Simulation summary

AgCa<sub>2</sub>F<sub>6</sub> (space group P4<sub>2</sub>/mnm) by r2SCAN => electron density of states mass 30 m_e, effective density of conduction states at 300 K 4e+21 per cm³, distance to the next conduction band of its spin 0.00 eV, hole density of states mass 38 m_e, effective density of valence states at 300 K 5.8e+21 per cm³, distance to the next valence band of its spin 0.00 eV
Ca<sub>3</sub>F<sub>8</sub>Hg (space group Pm-3m) by r2SCAN => electron density of states mass 0.69 m_e, effective density of conduction states at 300 K 1.4e+19 per cm³, distance to the next conduction band 4.10 eV, hole mass 2.5 m_e, hole density of states mass 5.1 m_e, effective density of valence states at 300 K 2.9e+20 per cm³
Ag<sub>2</sub>F<sub>6</sub>Pu (space group Immm) by r2SCAN => electron density of states mass 39 m_e, effective density of conduction states at 300 K 6e+21 per cm³, distance to the next conduction band of its spin 0.07 eV, hole mass 6.7 m_e, hole density of states mass 7.1 m_e, effective density of valence states at 300 K 4.7e+20 per cm³
C8H14CdO12 (space group P-1) by r2SCAN+rVV10 => electron density of states mass 6.0 m_e, effective density of conduction states at 300 K 3.7e+20 per cm³, distance to the next conduction band 0.26 eV, hole mass 9.1 m_e, hole density of states mass 7.2 m_e, effective density of valence states at 300 K 4.9e+20 per cm³
C<sub>8</sub>H<sub>8</sub>Cl<sub>2</sub>CuNO<sub>2</sub> (space group P-1) by r2SCAN+rVV10 => electron density of states mass 5.4 m_e, effective density of conduction states at 300 K 3.2e+20 per cm³, distance to the next conduction band 0.15 eV, hole density of states mass 20 m_e, effective density of valence states at 300 K 2.2e+21 per cm³, distance to the next valence band 0.25 eV
F<sub>8</sub>K<sub>2</sub>Np (space group I4/mmm) by r2SCAN => electron density of states mass 30 m_e, effective density of conduction states at 300 K 4.2e+21 per cm³, distance to the next conduction band of its spin 0.00 eV, distance to the conduction bottom of the other spin 0.75 eV, hole density of states mass 22 m_e, effective density of valence states at 300 K 2.7e+21 per cm³
F<sub>4</sub>HgPd (space group P2<sub>1</sub>/c) by r2SCAN => electron density of states mass 0.55 m_e, effective density of conduction states at 300 K 1e+19 per cm³, distance to the next conduction band of its spin 1.12 eV, hole mass 3.3 m_e, hole density of states mass 4.1 m_e, effective density of valence states at 300 K 2.1e+20 per cm³
C<sub>12</sub>H<sub>14</sub>ClN<sub>3</sub> (space group P-1) by r2SCAN+rVV10 => electron density of states mass 3.6 m_e, effective density of conduction states at 300 K 1.7e+20 per cm³, distance to the next conduction band 0.01 eV, hole mass 3.5 m_e, hole density of states mass 3.7 m_e, effective density of valence states at 300 K 1.8e+20 per cm³
AuSbSe (space group C2/c) by r2SCAN+rVV10 => electron density of states mass 0.80 m_e, effective density of conduction states at 300 K 1.8e+19 per cm³, distance to the next conduction band 0.34 eV, hole mass 0.35 m_e, hole density of states mass 0.71 m_e, effective density of valence states at 300 K 1.5e+19 per cm³
PbMnPuO5 (space group C2/c) by r2SCAN+U => electron density of states mass 4.5 m_e, effective density of conduction states at 300 K 2.4e+20 per cm³, distance to the next conduction band of its spin 0.02 eV, distance to the conduction bottom of the other spin 0.87 eV, hole mass 3.8 m_e, hole density of states mass 4.0 m_e
F<sub>9</sub>KNi<sub>2</sub>Ra<sub>2</sub> (space group R3m) by r2SCAN+U => electron density of states mass 11 m_e, effective density of conduction states at 300 K 9.3e+20 per cm³, distance to the next conduction band of its spin 0.06 eV, distance to the conduction bottom of the other spin 0.07 eV, hole density of states mass 30 m_e, effective density of valence states at 300 K 4e+21 per cm³
Ca<sub>4</sub>P<sub>8</sub>Sr (space group C2/m) by r2SCAN => electron density of states mass 1.6 m_e, effective density of conduction states at 300 K 5e+19 per cm³, distance to the next conduction band 0.30 eV, hole mass 0.77 m_e, hole density of states mass 1.4 m_e, effective density of valence states at 300 K 4.2e+19 per cm³